Simulation summary

hybrid DFT (HSE06) run on Ba3Nb2O2(PO4)4 (space group P-1), Ti on Nb's site (remark: further charges may be stable) finished: transition level ε(-/+) measured from the VBM = 1.25 eV, transition level ε(-/+) measured down from the CBM = 3.64 eV
r2SCAN with HSE06 band edges run on Ca₂TiO₄ (space group Pnma), Sm_Ca center, Wyckoff 4c, x = 0.22, y = 0.25, z = 0.49 (remark: further charges may be stable) finished: free-to-bound emission linewidth at room temperature (hole capture in charge state 0) = 0.74 eV